Crystal; Case; Method; Remark; Result
fluorinated (001) surface of monoclinic HfO2, 7.6 bridging F per nm², with 5.7 O per nm² subsequently replaced by 2 F each; recoil ejection of HfF from the surface, one trajectory at 0 K in a 1.06 nm² cell, HfF recoiling as a unit along the outward normal with 7.658 eV, having 2 Hf-O and 5 Hf-F bonds to the surface and its Hf 1.61 Å under the highest atom; r²SCAN molecular dynamics; may be off, as the trajectory didn't conserve energy well; "gain in potential energy (at 242.04 fs) 4.89 eV; gain in potential energy (at 308.03 fs) 4.70 eV"
Si(100)-(2×1) with Cl-saturated dimers (1 Cl on each dimer Si); recoil ejection of Si from the surface, Si kicked along the outward surface normal with 13.44 eV, bonded by 4 Si-Si bonds, 3.15 Å beneath the topmost atom, 1.18 nm² supercell, T = 0 K, single trajectory; r²SCAN molecular dynamics; -; "gain in potential energy (at 59.55 fs) 8.75 eV; gain in potential energy (at 75.25 fs) 9.85 eV; gain in potential energy (at 93.17 fs) 10.80 eV; gain in potential energy (at 114.98 fs) 9.88 eV; gain in potential energy (at 142.18 fs) 10.30 eV; gain in potential energy (at 170.3 fs) 11.33 eV"
β-Si3N4(0001) (clean, reconstructed surface); one impact of a neutral 25 eV H atom, normal incidence, aim offset 0.1 Å from the highest Si atom, miss distances 0.10 Å from Si 0.6 Å under the top and 1.66 Å from N at the top, slab 0 K, depth below the host's highest atom, negative above; r²SCAN molecular dynamics; "the pseudopotentials make the closest collision's repulsion too low; one trajectory, not a mean"; "gain in potential energy (at 5.7 fs) 0.29 eV; gain in potential energy (at 6.6 fs) 0.16 eV; gain in potential energy (at 7.6 fs) 0.32 eV; gain in potential energy (at 8.6 fs) 0.53 eV; gain in potential energy (at 49.7 fs) 1.29 eV"